Calculated properties

Compound; Symmetry; Case; Theory; Remark; Result
Cs4SSe; R-3m, #166; -; MACE-MPA-0 (machine-learned potential); -; "elastic stiffness c44 8.91 GPa; νH 0.291; longitudinal sound velocity vl (polycrystalline) 2.858 km/s; polycrystalline transverse sound velocity 1.551 km/s; Debye temperature from elastic constants 141.3 K"
BaPbZr2O6; R3, #146; -; r2SCAN meta-GGA; -; conduction-band effective mass 1.30 m₀
InAsS3; -; isolated sheet; HSE06 hybrid DFT; -; "calculated widest gap in the density of states around EF 1.627 eV; calculated energy gap between occupied and unoccupied states 1.627 eV"
Sc5Se4; I4/m, #87; -; r2SCAN meta-GGA; -; "length of lattice vector a 10.53 Å; c 3.768 Å"
Y2ZnIn; P4/mmm, #123; (110)-oriented surface, 10.1 Å film; r2SCAN meta-GGA; -; surface formation energy 1.09 J m-2
Ge9S9AsSe8; -; isolated sheet, far pair; DFT (PBEsol); doubtful: the cells may differ in a second way, such as a distortion that only some of them made, so their differences needn't come from the stated change; E(pair) − E(isolated defects) -0.882 eV
Mg5NiO6; C2/m, #12; neutral H interstitial defect, 36-atom cell; PBEsol+SOC; -; "total magnetization of the cell 4.994 μ_B; largest local spin magnetic moment μ_spin 1.518 μ_B; maximum absolute site-resolved orbital moment m_orb 0.132 μ_B"
stannite Cu2HgSiTe4; -; substitutional Cl impurity at the Te site, 1 in 16; r2SCAN+rVV10; -; "total magnetization of the cell 1 μ_B; largest local spin magnetic moment μ_spin 0.283 μ_B"
Ti4Co3Pd; R-3m, #166; neutral Co vacancy defect (14-fold site), 32-atom cell, from the pure elements; PET-OMat-S (machine-learned potential); -; ΔEf 1.07 eV
AuAg; Imma, #74; (001)-oriented surface, 14.2 Å film; r2SCAN meta-GGA; -; electron work function 4.69 eV
In4AlP4Sb; Cm, #8; neutral In vacancy defect (site 2 of 4), 30-atom cell; r2SCAN+D3(BJ); doubtful: the moment doesn't fit the electron count, so bands are partly filled on this k-mesh; "total magnetization of the cell 1.444 μ_B; largest local spin magnetic moment μ_spin 0.250 μ_B"
Ta5Pd; Cmmm, #65; -; optB88-vdW; -; density of states N(E) averaged over approximately EF ± 0.2 eV 0.869 states/eV per atom
Pt4SSe7; P3m1, #156; substitutional Rh impurity at the Pt site (site 4 of 4), 1 in 12; optB88-vdW; doubtful: it includes the strain energy of another functional's geometry; energy of substitution -0.14 eV
Mo5Cr4; I4/mmm, #139; -; SevenNet-l3i5 (machine-learned potential); -; "elastic stiffness c44 65.16 GPa; νH 0.383"
In6N3PAs2; Cm, #8; substitutional C impurity at the N site (site 2 of 3), 1 in 9; r2SCAN+D3(BJ)-ATM; doubtful: it includes the strain energy of another functional's geometry; energy of substitution 1.83 eV
HfIrCoIn; F-43m, #216; (110)-oriented surface, 4.5 Å film; r2SCAN meta-GGA; doubtful; density of states N(E) averaged over approximately EF ± 0.2 eV 0.502 states/eV per atom
Ti2IrRh; Cmcm, #63; (001)-oriented surface, 6.4 Å film; r2SCAN meta-GGA; -; density of states N(E) averaged over approximately EF ± 0.2 eV 0.906 states/eV per atom
CaPt2GaSi; P4/nmm, #129; (100)-oriented surface, 4.1 Å film; r2SCAN+D3(BJ)-ATM; -; electron work function 3.78 eV
BaCuSi; P-6m2, #187; (11-20)-oriented surface, 10.3 Å film; HSE06 hybrid DFT; -; electron work function 2.83 eV
Fe2ZnAl; I-4m2, #119; (100)-oriented surface, 7.2 Å film; r2SCAN meta-GGA; -; "nearest-neighbor distance averaged over all atoms 2.566 Å; distance between the top and bottom atomic planes of the slab 5.615 Å; smallest interatomic separation 2.514 Å"
ZrS2I2; P-1; neutral I vacancy (site 2 of 2), 30-atom cell; rVV10; -; "calculated widest gap in the density of states around EF 0.886 eV; calculated energy gap between occupied and unoccupied states 0.073 eV"
Ca2PdAu; P4/mmm, #123; -; r2SCAN meta-GGA; -; "length of lattice vector a 3.582 Å; c 7.012 Å"
BaIrP; Cmce, #64; (110)-oriented surface, 9.1 Å film; r2SCAN meta-GGA; doubtful; density of states N(E) averaged over approximately EF ± 0.2 eV 0.370 states/eV per atom
FeCoPt3Ni4; Cm, #8; -; PBEsol+DMFT; -; "largest long-lived d-shell local moment in the paramagnetic state 2.655 μ_B; highest instantaneous on-site magnetic moment of the d electrons 2.864 μ_B"
Ag6Zn6Sn; C2/m; Cd substituting for Ag (site 3 of 3), 1 in 12; DFT (PBEsol); -; density of states N(E) averaged over approximately EF ± 0.4 eV 0.252 states/eV per atom
TaNbMo6; P4/mmm, #123; neutral Nb-on-Ta antisite defect, 32-atom cell, from the pure elements; r2SCAN meta-GGA; -; ΔEf 0.12 eV
Zr2Nb2Pd; I4/mmm, #139; -; r2SCAN meta-GGA; -; volume 19.0 Å³ per atom
RhCo4; P-6m2, #187; substitutional Fe impurity at the Co site (site 1 of 5), 4.17% Fe; r2SCAN meta-GGA; -; "density of states N(E) averaged over approximately EF ± 0.4 eV 0.861 states/eV per atom; near-EF spin polarization -58.31 %; total magnetization of the cell 47.55 μ_B; largest local spin magnetic moment μ_spin 2.842 μ_B"
Sc3RhPt3; R-3, #148; substitutional Au impurity at the Rh site (14-fold site), 1 in 4; HSE06 hybrid DFT; -; energy of substitution 0.16 eV
MgH2OCl2; Pnma, #62; (001)-oriented surface, 11.3 Å film; r2SCAN meta-GGA; -; ionization potential (IP) 5.72 eV
Be17Hf2; R-3m, #166; -; DFT (PBEsol); -; density of states N(E) averaged over approximately EF ± 0.4 eV 0.158 states/eV per atom
In2SSe2; C2/m, #12; -; HSE06+D3(BJ); -; calculated Eg^dir 2.161 eV